Simulation summary

Within ωB97M-V//ωB97X-D3(BJ), non-resonant production of the fragment ion pair Ag⁻ + CO⁺ by electron impact on gaseous Ag(CO) (remark: not checked against measurements; unsure, as CCSD(T) disagrees) is found to have a thermochemical threshold energy at 0 K of 13.16 eV. Within PBE0-D3(BJ)//ωB97X-D3(BJ), the gas-phase dissociative ionization e⁻ + SiMe(NH2)3 → SiMe(NH2)2⁺ + NH2 + 2 e⁻ (remark: not checked against measurements) is found to have a thermochemical threshold energy at 0 K of 10.04 eV. the gas-phase EI fragmentation pathway SeF₂ + e⁻ → SeF + F⁺ + 2e⁻ was studied in CCSD(T)//ωB97X-D3(BJ) (remark: not checked against measurements), where its thermochemical threshold energy at 0 K equals 20.89 eV. the electron-impact fragmentation of PH₂Cl gas into the cation PHCl⁺ and the atomic anion H⁻ was studied in PBE0-D3(BJ)//ωB97X-D3(BJ) (remark: not checked against measurements), where its thermochemical threshold energy at 0 K equals 11.74 eV. the gas-phase EI fragmentation pathway AlHCl + e⁻ → AlH + Cl⁺ + 2e⁻ was studied in r²SCAN-D4//ωB97X-D3(BJ) (remark: not checked against measurements), where its thermochemical threshold energy at 0 K equals 17.02 eV. the gas-phase dissociative ionization e⁻ + Zr(OMe)4(OH2) → Zr(OMe)3(OH2) + OCH3⁺ (rearranged) + 2 e⁻ was studied in ωB97M-V//ωB97X-D3(BJ) (remark: not checked against measurements), where its thermochemical threshold energy at 0 K equals 12.00 eV. dissociative electron attachment to gas-phase IrCl₂(OH) producing IrCl₂⁻ and OH was studied in ωB97M-V//ωB97X-D3(BJ) (remark: not checked against measurements; a ground state's spin is unsure), where its thermochemical threshold energy at 0 K equals -0.57 eV. the gas-phase dissociative ionization e⁻ + SeEtCl → SeCl⁺ + C2H5 + 2 e⁻ was studied in PBE0-D3(BJ)//ωB97X-D3(BJ) (remark: not checked against measurements), where its thermochemical threshold energy at 0 K equals 11.82 eV. the gas-phase dissociative electron attachment e⁻ + Mo(CO)(NH3) → Mo(NH3)⁻ + CO was studied in B2GP-PLYP-D3(BJ)//ωB97X-D3(BJ) (remark: not checked against measurements; spin-contaminated), where its thermochemical threshold energy at 0 K equals 1.05 eV. Within PBE0-D3(BJ)//ωB97X-D3(BJ), the gas-phase dissociative electron attachment e⁻ + IrCp(C2H4)(CO) → Ir(C2H4)(CO) + Cp⁻ (remark: not checked against measurements) is found to have a thermochemical threshold energy at 0 K of 2.43 eV. Within r²SCAN-D4//ωB97X-D3(BJ), the gas-phase dissociative electron attachment e⁻ + Al(SiCl3)Cl2 → AlCl2⁻ + SiCl3 (remark: not checked against measurements) is found to have a thermochemical threshold energy at 0 K of 0.64 eV. Within CCSD(T)//ωB97X-D3(BJ), the gas-phase dissociative ionization e⁻ + GeH2(vinyl) → GeH2 + C2H3⁺ + 2 e⁻ (remark: not checked against measurements) is found to have a thermochemical threshold energy at 0 K of 11.18 eV. Within CCSD(T)//ωB97X-D3(BJ), the gas-phase dissociative ionization e⁻ + SiCpF → SiF + Cp⁺ + 2 e⁻ (remark: not checked against measurements) is found to have a thermochemical threshold energy at 0 K of 11.66 eV. the gas-phase dissociative electron attachment e⁻ + Mo(MeCp)(CO)2(NO) → Mo(MeCp)(CO)2⁻ + NO was studied in ωB97M-V//ωB97X-D3(BJ) (remark: not checked against measurements), where its thermochemical threshold energy at 0 K equals 1.66 eV. the gas-phase dissociative ionization e⁻ + Ti(OMe)3 → Ti(OMe)2⁺ + OCH3 + 2 e⁻ was studied in r²SCAN-D4//ωB97X-D3(BJ) (remark: not checked against measurements), where its thermochemical threshold energy at 0 K equals 10.89 eV. the gas-phase dissociative electron attachment e⁻ + Mo(iPr)Cl5 → Mo(iPr)Cl4⁻ + Cl was studied in PBE0-D3(BJ)//ωB97X-D3(BJ) (remark: not checked against measurements), where its thermochemical threshold energy at 0 K equals -2.03 eV. Within r²SCAN-D4//ωB97X-D3(BJ), the gas-phase dissociative ionization e⁻ + ZnCl(NEt2) → Zn(NEt2)⁺ + Cl + 2 e⁻ (remark: not checked against measurements) is found to have a thermochemical threshold energy at 0 K of 11.60 eV. Zn(SiH₃)(g) + e⁻ → Zn(g) + SiH₃⁻(g) was studied in B2GP-PLYP-D3(BJ)//ωB97X-D3(BJ) (remark: not checked against measurements), where its thermochemical threshold energy at 0 K equals -0.65 eV. dissociative electron attachment to gas-phase MoF₂(OH) forming OH⁻ and MoF₂ was studied in B2GP-PLYP-D3(BJ)//ωB97X-D3(BJ) (remark: not checked against measurements), where its thermochemical threshold energy at 0 K equals 2.72 eV. Within B2GP-PLYP-D3(BJ)//ωB97X-D3(BJ), the gas-phase dissociative electron attachment e⁻ + Cu(acac)(PH3) → Cu(acac)⁻ + PH3 (acac: acetylacetonato) (remark: not checked against measurements) is found to have a thermochemical threshold energy at 0 K of 1.24 eV. the gas-phase dissociative ionization e⁻ + HfCl2(OiPr) → HfCl(OiPr)⁺ + Cl + 2 e⁻ was studied in PBE0-D3(BJ)//ωB97X-D3(BJ) (remark: not checked against measurements), where its thermochemical threshold energy at 0 K equals 11.75 eV. the gas-phase dissociative ionization e⁻ + SiMe2(OH) → SiMe(OH) + CH3⁺ + 2 e⁻ was studied in ωB97M-V//ωB97X-D3(BJ) (remark: not checked against measurements), where its thermochemical threshold energy at 0 K equals 11.84 eV. Within PBE0-D3(BJ)//ωB97X-D3(BJ), the gas-phase electron-impact dissociative ionization Ir(PF₃)₄ + e⁻ → PF₃⁺ + Ir(PF₃)₃ + 2e⁻ (remark: not checked against measurements) is found to have a thermochemical threshold energy at 0 K of 13.06 eV. the gas-phase ion-pair formation e⁻ + BCl(NMe3) → B(NMe3)⁺ + Cl⁻ + e⁻ was studied in ωB97M-V//ωB97X-D3(BJ) (remark: not checked against measurements), where its thermochemical threshold energy at 0 K equals 6.41 eV. the gas-phase dissociative ionization e⁻ + BCl2(OH2) → BCl2 + H2O⁺ + 2 e⁻ was studied in B2GP-PLYP-D3(BJ)//ωB97X-D3(BJ) (remark: not checked against measurements), where its thermochemical threshold energy at 0 K equals 12.75 eV. the gas-phase dissociative ionization e⁻ + Mo(CO)5(CNMe) → Mo(CO)5 + CNMe⁺ + 2 e⁻ (CNMe: methyl isocyanide) was studied in PBE0-D3(BJ)//ωB97X-D3(BJ) (remark: not checked against measurements), where its thermochemical threshold energy at 0 K equals 13.11 eV. the gas-phase dissociative ionization e⁻ + SeMeCl → SeCl⁺ + CH3 + 2 e⁻ was studied in B2GP-PLYP-D3(BJ)//ωB97X-D3(BJ) (remark: not checked against measurements), where its thermochemical threshold energy at 0 K equals 11.80 eV. Within B2GP-PLYP-D3(BJ)//ωB97X-D3(BJ), the gas-phase dissociative electron attachment e⁻ + TeCl(NCO) → Te(NCO) + Cl⁻ (remark: not checked against measurements) is found to have a thermochemical threshold energy at 0 K of -1.03 eV. the gas-phase dissociative ionization e⁻ + 4-FC6H4NH2 → C6H6N (SMILES Nc1cc[c]cc1) + F⁺ + 2 e⁻ (parent molecule: 4-fluoroaniline) was studied in r²SCAN-D4//ωB97X-D3(BJ), where its thermochemical threshold energy at 0 K equals 22.82 eV. dissociative electron attachment to gas-phase AcOH producing HOCO⁻ and CH₃ (parent molecule: acetic acid) was studied in B2GP-PLYP-D3(BJ)//ωB97X-D3(BJ) (remark: not checked against measurements), where its thermochemical threshold energy at 0 K equals 2.57 eV. Within B2GP-PLYP-D3(BJ)//ωB97X-D3(BJ), the gas-phase dissociative ionization e⁻ + AlMe2(dmp) → AlMe(dmp)⁺ + CH3 + 2 e⁻ (dmp: 3-dimethylaminopropyl) (remark: not checked against measurements) is found to have a thermochemical threshold energy at 0 K of 8.21 eV. Within ωB97M-V//ωB97X-D3(BJ), the gas-phase dissociative electron attachment e⁻ + Si(SiCl3) → Si⁻ + SiCl3 (remark: not checked against measurements) is found to have a thermochemical threshold energy at 0 K of 1.52 eV.